First-principles data

Calculations on hexagonal Zr3Pd2PtIn3 [P-62m] with r2SCAN yield an EFG tensor eigenvalue Vzz for Zr of 1.64 ×10²¹ V/m², a (Vxx − Vyy)/Vzz at the Zr site of 0.46, a magnitude of the Zr quadrupole coupling constant of 6.96 MHz, a highest Zr NQR frequency of 2.01 MHz, an EFG tensor eigenvalue Vzz for Pd of 9.00 ×10²¹ V/m² and a (Vxx − Vyy)/Vzz at the Pd site of 0.00.
With r2SCAN, we obtain for tetragonal Mo2CrRh9 [P4/mmm] an EFG tensor eigenvalue Vzz for Mo of 0.56 ×10²¹ V/m², a (Vxx − Vyy)/Vzz at the Mo site of 0.00, a magnitude of the Mo quadrupole coupling constant of 0.297 MHz, a highest Mo NQR frequency of 0.089 MHz, an EFG tensor eigenvalue Vzz for Cr of 0.43 ×10²¹ V/m² and a (Vxx − Vyy)/Vzz at the Cr site of 0.00.
Calculations on tetragonal MnPt3 [I4/mmm] with r2SCAN yield an EFG tensor eigenvalue Vzz for Mn of -0.11 ×10²¹ V/m², a (Vxx − Vyy)/Vzz at the Mn site of 0.00, a magnitude of the Mn quadrupole coupling constant of 0.841 MHz and a highest Mn NQR frequency of 0.252 MHz.
With r2SCAN, we obtain for hexagonal Ni2HfGe [P63/mmc] an EFG tensor eigenvalue Vzz for Ni of -1.90 ×10²¹ V/m², a (Vxx − Vyy)/Vzz at the Ni site of 0.00, a magnitude of the Ni quadrupole coupling constant of 7.45 MHz, a highest Ni NQR frequency of 3.73 MHz, an EFG tensor eigenvalue Vzz for Hf of -10.5 ×10²¹ V/m² and a (Vxx − Vyy)/Vzz at the Hf site of 0.00.
Calculations on rhombohedral potassium hexafluoroiodate [R-3] with r2SCAN yield an EFG tensor eigenvalue Vzz for K of 1.34 ×10²¹ V/m², a (Vxx − Vyy)/Vzz at the K site of 0.00, a magnitude of the K quadrupole coupling constant of 1.96 MHz, a highest K NQR frequency of 0.979 MHz, an EFG tensor eigenvalue Vzz for I of -0.02 ×10²¹ V/m² and a (Vxx − Vyy)/Vzz at the I site of 0.00.
With r2SCAN, we obtain for SrPd3Ga9 [C2/m] an EFG tensor eigenvalue Vzz for Sr of -2.29 ×10²¹ V/m², a (Vxx − Vyy)/Vzz at the Sr site of 0.29, a magnitude of the Sr quadrupole coupling constant of 16.9 MHz and a highest Sr NQR frequency of 2.79 MHz.
With r2SCAN, we obtain for orthorhombic Sc4Ni3Rh [Pmmm] an EFG tensor eigenvalue Vzz for Rh of 1.87 ×10²¹ V/m² and a (Vxx − Vyy)/Vzz at the Rh site of 0.72.
With r2SCAN, we obtain for Y3Ni3Al [Cmcm] an EFG tensor eigenvalue Vzz for Al of 1.98 ×10²¹ V/m², a (Vxx − Vyy)/Vzz at the Al site of 0.70, a magnitude of the Al quadrupole coupling constant of 7.01 MHz and a highest Al NQR frequency of 1.95 MHz.
Calculations on monoclinic KCmSiSe4 [P21] with r2SCAN+rVV10 yield an EFG tensor eigenvalue Vzz for K of 0.86 ×10²¹ V/m², a (Vxx − Vyy)/Vzz at the K site of 0.37, a magnitude of the K quadrupole coupling constant of 1.26 MHz, a highest K NQR frequency of 0.643 MHz, an EFG tensor eigenvalue Vzz for Si of -0.85 ×10²¹ V/m² and a (Vxx − Vyy)/Vzz at the Si site of 0.54.
Calculations on rhombohedral K3Na3CaI8 [R-3m] with r2SCAN+rVV10 yield an EFG tensor eigenvalue Vzz for K of -0.69 ×10²¹ V/m², a (Vxx − Vyy)/Vzz at the K site of 0.09, a magnitude of the K quadrupole coupling constant of 0.999 MHz, a highest K NQR frequency of 0.500 MHz, an EFG tensor eigenvalue Vzz for Na of 0.078 ×10²¹ V/m² and a (Vxx − Vyy)/Vzz at the Na site of 0.07.
Calculations on tetragonal TaVMo [P4/nmm] with r2SCAN yield an EFG tensor eigenvalue Vzz for Ta of 3.70 ×10²¹ V/m², a (Vxx − Vyy)/Vzz at the Ta site of 0.00, a magnitude of the Ta quadrupole coupling constant of 283 MHz, a highest Ta NQR frequency of 60.7 MHz, an EFG tensor eigenvalue Vzz for V of -1.29 ×10²¹ V/m² and a (Vxx − Vyy)/Vzz at the V site of 0.00.
With r2SCAN+rVV10, we obtain for LiSnAsF6 [P3] an EFG tensor eigenvalue Vzz for As of -26.0 ×10²¹ V/m², a (Vxx − Vyy)/Vzz at the As site of 0.00, a magnitude of the As quadrupole coupling constant of 195 MHz and a highest As NQR frequency of 97.7 MHz.